{"formula": "monoclinic HfO2", "case": "interstitial tantalum atom, charge 0, spin 1/2, about C1 symmetry, nucleus: Ta with 6 O at 2.07 to 2.35 Å and 3 Hf at 2.60 to 2.83 Å, part of the defect and with the most spin", "xc": "HSE06", "remark": "transition-metal guests' couplings missed their lab check; much of the isotropic part may be the PAW potential's error; the PAW potential made test molecules' isotropic parts too large; the orbital term is left out, and may be large; the isotropic part lacks core polarization; in a test radical the isotropic part was over 25% off the all-electron value", "isotropic hyperfine coupling constant of ¹⁸¹Ta [MHz]": 235}
{"formula": "Si", "case": "interstitial tantalum atom, charge +2, spin 3/2, about Td symmetry, nucleus: Ta with 10 Si at 2.49 to 2.79 Å, part of the defect and with the most spin", "xc": "PBEsol on HSE06 geometries", "remark": "transition-metal guests' couplings missed their lab check; sensitive to the k-mesh; much of the isotropic part may be the PAW potential's error; the PAW potential made test molecules' isotropic parts too large; the orbital term is left out, and may be large; the isotropic part lacks core polarization", "isotropic hyperfine coupling constant of ¹⁸¹Ta [MHz]": -34.2}